[DFT-r2SCAN] TlInF₄ in C2/c, #15: enthalpy of formation = -2.56 eV atom⁻¹
[DFT-r2SCAN] (110) KNa₁₁BiNb₃O₁₆ surface in C2, #5 (remark: may be polar): E_surf = 0.97 J m⁻²
[DFT-HSE06] NaGdAu14Se16 in C2/m: calculated band gap = 0.41 eV
[DFT-HSE06] BaCeGd11Cu3O24 in P1: calculated band gap = 2.34 eV